Calculated properties

CrSb3Se6S2 [C2/m, No. 12]; mBEEF (remark: doubtful: it includes the strain energy of another functional's geometry); energy of mixing ΔE_mix (reference states: CrSb3S8 and CrSb3Se8, both in space group R-3m) 1.050 meV per atom